First-principles data

an isolated pair of neutral Ca and Zn atoms, lowest electronic state found, the interaction energy over the bare nuclei's repulsion
functional: scalar-relativistic r2SCAN
remark: not checked against measurements
screening function (1.8 Å apart): 0.00110
screening function (2 Å apart): 0.000694
screening function (2.2 Å apart): 0.000424
screening function (2.4 Å apart): 0.000265
screening function (2.6 Å apart): 0.000167
screening function (2.8 Å apart): 6.3e-05

isolated system of one neutral argon atom and one neutral niobium atom, interaction energy as a fraction of the bare internuclear repulsion, lowest state identified
functional: scalar-relativistic r2SCAN
remark: not checked against measurements
screening function (0.6 Å apart): 0.0443
screening function (0.7 Å apart): 0.0321
screening function (0.8 Å apart): 0.0233
screening function (0.9 Å apart): 0.0167
screening function (1 Å apart): 0.0121
screening function (1.1 Å apart): 0.00887

neutral Be atom interacting with a second neutral Be atom in vacuum, interaction energy as a fraction of the bare internuclear repulsion, lowest state identified
functional: scalar-relativistic r2SCAN
remark: not checked against measurements
screening function (2 Å apart): -0.00286
screening function (2.2 Å apart): -0.00503

an isolated pair of neutral Be and Xe atoms, lowest electronic state found, the interaction energy over the bare nuclei's repulsion
functional: scalar-relativistic r2SCAN
remark: not checked against measurements
screening function (0.4 Å apart): 0.115
screening function (0.45 Å apart): 0.0972
screening function (0.5 Å apart): 0.0823
screening function (0.6 Å apart): 0.0592
screening function (0.7 Å apart): 0.0429
screening function (0.8 Å apart): 0.0321